First-principles data

formula & space group & case & method & near-Fermi-level density of states (DOS, window half-width ≈ 0.4 eV) [states/eV per atom] \\
\hline
Lu4Ru7Ge6 & Im-3m & neutral Ru vacancy (4-fold site), 34-atom cell & r2SCAN+SOC & 0.713 \\
Zr$_{4}$AlC$_{3}$ & P6$_{3}$/mmc & neutral antisite carbon on the aluminum sublattice, periodic cell with 48 atoms & r2SCAN & 0.247 \\
Ru$_{3}$CuNiAl$_{5}$ & Pm & - & LDA & 0.291 \\
YSc$_{2}$GaN & P4/mmm & neutral oxygen interstitial, periodic cell with 30 atoms & HISS & 0.329 \\